{"compound": "amorphous mixed oxide of indium, gallium and zinc in the atomic proportions 1:4:1", "system": "Ga atom (bonded to 4 O; to 5 O without the defect; 2.12 Å from the defect) at an O vacancy (charge 0; the missing O was bonded to 3 Ga; nearest metals Ga at 1.4 Å, Ga at 1.6 Å, Ga at 2.1 Å, Ga at 2.8 Å and Ga at 3.4 Å)", "method": "r2SCAN", "remark": "not checked against measurements; a learned potential made the glass; with the core hole its sign may differ", "initial-state contribution to the Ga 1s binding energy shift from the average over Ga atoms in the defect-free film [eV]": 0.51, "initial-state Ga 1s core-level shift (CLS) from the same atom's binding energy in the pristine structure [eV]": 0.40}
{"compound": "EtCpH adsorbed on Ni/Si-terminated NiSi(111)", "system": "EtCpH: 1-ethylcyclopentadiene", "method": "rev-vdW-DF2", "remark": "this method missed its lab check on binding energies", "harmonic Gibbs free energy of adsorption at 10 Pa and 200 °C [eV]": -0.54, "harmonic Gibbs free energy of adsorption at 10 Pa and 300 °C [eV]": -0.23, "harmonic Gibbs free energy of adsorption at 10 Pa and 400 °C [eV]": 0.08}
{"compound": "monoclinic hafnium oxide", "system": "Si_Hf-N_i complex, charge +2, C1 symmetry, local vibrational mode: the 2nd highest of 4, an asymmetric O-N-O stretch", "method": "PBEsol at r2SCAN's lattice", "remark": "its lab check passed, but had no case like this", "harmonic wavenumber [cm-1]": 1158}
{"compound": "amorphous Si3N4 with 4.3 NH2 and 4.3 NH per 100 Å² of surface", "system": "tricarbonyl(trimethylenemethane)ruthenium adsorbed on a full inhibitor layer of acetic acid (bound by AcOH + NH2* → C2H3O2* + NH3; 4.3 per nm²), A = 1.16 nm² per cell", "method": "ωB97M-V//r2SCAN+rVV10", "remark": "not checked against measurements; one patch of a glass that a learned potential made; the slab has a lower form", "adsorption energy of the intact molecule, negative when bound [eV]": -0.73}
{"compound": "amorphous ternary oxide containing indium and zinc in a mole ratio of 1 to 5", "system": "Zn atom (bonded to 4 O; 3.92 Å from the defect) at an O vacancy (charge +2; the missing O was bonded to 4 Zn; nearest metals Zn at 2.1 Å, Zn at 2.5 Å, Zn at 2.6 Å, Zn at 2.7 Å and Zn at 3.7 Å)", "method": "r2SCAN", "remark": "such values missed their lab check; a learned potential made the glass; includes a lasting rearrangement of the glass", "C_Q (e²qQ/h) of ⁶⁷Zn [MHz]": -19.8, "asymmetry parameter of the nuclear quadrupole interaction": 0.44}
{"compound": "(100) HfF4 with one additional HfF4 unit", "system": "reaction HfCl2* + F* + SiCl4(g) → HfCl3* + SiFCl3(g) at the added Hf atom (originally bonded to 6 F), surface area of 1.52 nm² per cell", "method": "RPBE//r2SCAN+rVV10", "remark": "not checked against measurements", "ΔE_rxn for the ligand-uptake step [eV]": -0.64}
{"compound": "Pd5Al3", "space_group": "Pbam", "system": "r2SCAN-optimized geometry with lattice parameters c < a < b", "method": "PBEsol", "ρ₀λ product along a (constant mean free path approximation) [×10⁻¹⁶ Ω m²]": 20.3, "resistivity–mean free path product for transport along b, constant-λ approximation [×10⁻¹⁶ Ω m²]": 17.9, "product of bulk resistivity and electron mean free path for current along c, with constant mean free path [×10⁻¹⁶ Ω m²]": 15.2, "ρλ (constant λ, from direction-averaged σ) [×10⁻¹⁶ Ω m²]": 17.6}
{"compound": "layered Ruddlesden-Popper perovskite Ca3Hf2O7", "system": "(001) film at -2% biaxial strain, space group Cmc21", "method": "r2SCAN+rVV10", "remark": "not checked against measurements", "O contribution to the valence band maximum": 0.93, "Hf contribution to the valence band maximum": 0.05, "Hf-projected weight of the conduction band edge": 0.70, "Ca-projected weight of the conduction band edge": 0.22, "O-projected weight of the conduction band edge": 0.08}
{"compound": "clean RuAl(110) slab", "system": "surface Al atom (bonded to 6 Ru and 4 Al, and to C of the adsorbate; level with the adsorbate-free surface's top heavy atom) beside reacted GaMe3 (split into CH3Ga (on Ru), CH3 (on Ru) and CH3 (on Al and Ru)), at a coverage of 1.00/nm²", "method": "r2SCAN ΔSCF on r2SCAN+rVV10 geometries", "remark": "its lab check passed, but had no case like this; its calibration, in a metal, may not carry over; other products may be lower", "EB(Al 2p3/2) (EF = 0, calibrated to one experimental line) [eV]": 72.19}
{"compound": "low-k OSG Si-O scission by HF2⁻(aq) with NH4⁺(aq) (cluster model Si(CH3)3-OSiH3)", "system": "1 M pre-complexed etchant, +3 explicit H2O, direct reaction, no adduct formed", "method": "PBE0-D3(BJ)/SMD//B3LYP-D4", "remark": "this method missed its lab check", "Gibbs free energy of association of the separated reactants into the reactant complex at 25 °C [kJ/mol]": 31.0, "Gibbs free energy of the transition state (Si–F formation, Si–O cleavage and H transfer) relative to the separated reactants at 25 °C [kJ/mol]": 84.8, "Gibbs free energy of the product complex relative to the separated reactants at 25 °C [kJ/mol]": 20.2}
{"compound": "aluminum nitride", "system": "B_N center, charge state -2, free-carrier scattering neglected, defect concentration 1 × 10²⁰ cm⁻³, directionally averaged", "method": "PBEsol (partly with r2SCAN force constants) + T-matrix and Boltzmann transport", "remark": "the same calculation in r2SCAN missed its lab check on dopants that give free carriers; the defect's scattering is probably a little low; the change in the bonds probably reaches beyond the atoms calculated", "relative decrease in lattice thermal conductivity κL at 300 K [%]": 48, "excess thermal resistivity at 300 K [m K/kW]": 3.0}
{"compound": "dissociative ionization of gaseous MoCl(CO)2 to MoCl(CO)⁺ + CO + 2e⁻ by electron impact", "method": "PBE0-D3(BJ)//ωB97X-D3(BJ)", "remark": "not checked against measurements; a ground state's spin is unsure", "thermodynamic threshold (T = 0 K) [eV]": 9.51}
{"compound": "HfCp2Cl2 adsorbed on amorphous SiO2 with 4.1 Si-CH3 per nm²", "system": "molecularly adsorbed at 0.69 per nm²", "method": "r2SCAN+rVV10", "remark": "not checked against measurements; one small patch, and a learned potential made the glass", "adsorption energy E_ads (negative = exothermic) [eV]": -0.69}
{"compound": "amorphous InGaZnO4 (cooled at 270 K/ps)", "system": "O atom (bonded to 4 Zn; 3.76 Å from the defect) at interstitial H (charge -1; as H on metal; nearest metals Zn at 1.7 Å, In at 1.8 Å, Zn at 2.9 Å, Ga at 3.2 Å and In at 3.4 Å)", "method": "r2SCAN", "remark": "such values missed their lab check; a learned potential made the glass; usually not the lowest form at this charge; includes a lasting rearrangement of the glass", "nuclear quadrupole coupling constant C_Q of ¹⁷O [MHz]": 1.80, "asymmetry parameter of the nuclear quadrupole interaction": 0.50}
{"compound": "a-Al2O3 (7.2 OH/nm²)", "system": "reaction OH* + phenol → OPh* + H2O, A = 1.11 nm² per cell", "method": "ωB97M-V//r2SCAN+rVV10", "remark": "not checked against measurements; one patch of a glass that a learned potential made; other bonds change too; the slab has a lower form", "ΔE, separated reactants → separated products [eV]": -0.66, "energy required to desorb the gaseous product [eV]": 0.16}
{"compound": "bare Ru(0001)", "system": "dicarbonyl(cyclopentadienyl)cobalt adsorbed, 1.01 nm² cell, gas at 10 Pa", "method": "transition-state theory on r2SCAN+rVV10", "base-10 logarithm of the equilibrium fractional coverage of the intact adsorbate at 250 °C, without reactions": 0.0}